First-principles data

According to PBE0-D3(BJ)/SMD//B3LYP-D4, the aqueous cleavage of the Ge-O bond of Ge(GeH3)3-OH (a cluster model of germanium) by HF2⁻ (3 further explicit waters, etchant at 1 mol/L, associative path) (remark: this method missed its lab check; the change with temperature is unreliable) has a log10 of the Eyring rate per bond in s⁻¹ (80 °C, 1 mol/L of etchant) of 4.1.
According to HSE06 ΔSCF on r2SCAN+rVV10 geometries, a Zn atom (in C2H5Zn; bonded to C, and to 2 C and 2 Si of the surface) of reacted ZnEt2 (split into C2H5Zn (on C and Si) and C2H5 (on Si)) on 4H-SiC (11-20), clean (coverage 0.93 per nm²) (remark: its lab check passed, but had no case like this; its calibration, in a metal, may not carry over; other products may be lower) has a core-level Zn 2p3/2 binding energy (from the vacuum level of the adsorbate-free surface, calibrated to one measured line) of 1027.71 eV.
At the RPBE level, O diffusion along the Σ19 (116)[1-10] symmetric tilt grain boundary in bcc Mo (remark: the same calculation in r2SCAN missed its lab check) shows a segregation energy from its most stable site in bulk Mo (negative if bound) of -2.53 eV.
At the HSE06 level, P21/c-phase ZrO2 with 6.25% of the cation sites taken by Sc and 3.12% of the anion sites taken by Cl (stress-free, one quasi-random Zr30Sc2O62Cl2 cell) (remark: not checked against measurements) shows a mean optical permittivity of 4.57.
According to r2SCAN+rVV10, the etch step (*O)2SiF2 + HCl(g) → (*O)SiClF2 + *OH (HCl breaking the Si-O back bond; once the site has reacted with 1 HF) on a-SiO2 (4.1 F/nm²) (at the Si that starts bonded to F at 1.56, F at 1.57, O at 1.60 and O at 1.60 Å, whose 1.60 Å bond breaks, 1.45 nm² cell) (remark: this method missed its lab check on barriers; one patch of a glass that a learned potential made; one site of one small amorphous model; the surface is metastable, as it has a lower form) has an activation barrier (from the adsorbed state) of 1.30 eV, a transition-state energy (relative to the separated reactants) of 1.04 eV, a reverse barrier of 0.90 eV and an overall barrier (largest rise from any state to a later one) of 1.30 eV.
At the r2SCAN level, ordered Al-for-In substitution (1 per 8 In sites) in indium(III) phosphide (InP) (space group F-43m) (neutral In7AlP8 cell of symmetry F-43m, in shear on (111) along [11-2], other stresses relaxed) shows a distance between the In-P neighbours that the load stretches most (at 38.5% shear strain) of 2.703 Å, a distance between the In-P neighbours that the load stretches most (at 42% shear strain) of 2.723 Å and a distance between the In-P neighbours that the load stretches most (at 45.5% shear strain) of 2.744 Å.
According to rev-vdW-DF2, a bilayer of GaSe-type Ga2SSe (S-Ga-Ga-Se from the bottom) midway between AbbA BaaB and AbbA CbbC stacking (sites lettered from the bottom, anions in capitals) (remark: not checked against measurements; sensitive to the choice of valence shells) has an energy relative to AbbA BaaB stacking of 12.46 meV per unit cell and an interlayer spacing between the facing atomic planes of 3.294 Å.
According to PBEsol, one Pt adatom on the Rh(111) surface biaxially compressed by 1.5% has a distance to the nearest Rh atom (at its lowest site) of 2.53 Å, a height above the clean surface's outermost atom (at its lowest site) of 2.02 Å, a Bader charge (at its lowest site) of -0.20 e, a magnitude of its Hirshfeld spin moment (at its lowest site) of 0.00 μB and an energy in the hcp hollow less that in the fcc hollow of 0.067 eV.
According to rev-vdW-DF2//r2SCAN+rVV10, the reaction Y* + 3 HCl(g) + 2 NH3(g) → Y vacancy holding 3 H + YCl3(NH3)2(g) at a top Y atom (originally bonded to 5 O) on bare bixbyite-type Y2O3(111) (1.94 nm² cell) (remark: not checked against measurements) has an overall reaction energy per atom removed of -2.68 eV.
According to DD-PBE0 on HSE06 geometries, C on O's site next to Mg on Al's site in α-Al2O3 (space group R-3c) (charge 0, spin 1/2, about C1 symmetry, nucleus: O with 4 Al at 1.83 to 1.98 Å, 2.5 Å from the atom with the most spin) has an isotropic ¹⁷O hyperfine coupling a of -24.7 MHz, an axial ¹⁷O hyperfine coupling b (A∥ = a + 2b) of -9.47 MHz, a quadrupole coupling eQVzz/h of ¹⁷O of 2.66 MHz and a net spin on the atom (in its Voronoi cell) of 0.054 electrons.
According to r2SCAN+rVV10, HfCp(NMe2)3 adsorbed on aminated monoclinic HfO2(001), with 3.8 bridging NH2 and 3.8 bridging OH per nm² (coverage 0.95 per nm², intact) (remark: the surface is metastable, as it has a lower form) has a net Bader charge on the adsorbate of 0.01 e and a vacuum level shift on adsorption of -0.15 eV.
At the ωB97X-D3(BJ) level, the W(NH2)2F4···NH3 precursor complex on the gas-phase protolysis pathway to W(NH2)3F3 + HF (singlet) shows an entropy at 298 K and 1 bar relative to the separated reactants of -154.9 J/(mol K) and a total Hirshfeld charge on the first reactant's atoms of -0.26 e.
According to HSE06 ΔSCF, an O atom (bonded to 1 H at 0.99 Å, 1 Al at 1.75 Å and 1 In at 2.17 Å; bonded to the added H; 0.7 Å into the amorphous In3GaZn2O8 from the interface) at an O vacancy with added H (charge +3; 1.2 Å into the amorphous In3GaZn2O8 from the interface) in a stack of amorphous Al2O3 film on amorphous In3GaZn2O8 (remark: atoms' shifts narrowly missed their lab check; one small model of the interface; includes a wider rearrangement of the stack; atoms move off their sites; the passivant doesn't stay bonded at the defect) has a core-level O 1s binding-energy shift (relative to the mean line inside the amorphous In3GaZn2O8 without the defect) of 3.52 eV.
According to CCSD(T)//ωB97X-D3(BJ), the gas-phase ion-pair formation e⁻ + Sn(NMe2) → Sn⁻ + NMe2⁺ (rearranged) + e⁻ (remark: not checked against measurements) has a thermochemical threshold energy at 0 K of 7.08 eV.
At the r2SCAN+rVV10 level, ZrO2 + 3.12 at.% Si + 3.12 at.% Ti (cation basis), orthorhombic Pbca, antipolar (stress-free, one quasi-random Zr30SiTiO64 cell) shows an effective coordination number of Si of 4.7, a mean bond length of Si of 1.765 Å, an effective coordination number of Zr of 6.8, a mean bond length of Zr of 2.146 Å, an effective coordination number of Ti of 6.2 and a mean bond length of Ti of 2.034 Å.
At the LAK on r2SCAN geometries level, an O atom (bonded to 2 In, 1 Ga and 1 Zn; 2.79 Å from the defect) at an O vacancy with one H 3.6 Å away (charge -1; as H on metal; the missing O was bonded to 2 In and 1 Zn; the metals nearest to the vacant site are In at 1.6 Å, In at 2.1 Å, In at 2.2 Å, Zn at 2.6 Å and Zn at 3.1 Å) in In-Ga-Zn oxide (amorphous, 3:1:1 metal atomic ratio) (remark: such values missed their lab check; a learned potential made the glass; it may ionize in a larger cell; metals trap two of the electrons, and in HSE06 such forms are almost never as stable as charge +1) shows a quadrupole coupling C_Q of ¹⁷O of -2.06 MHz.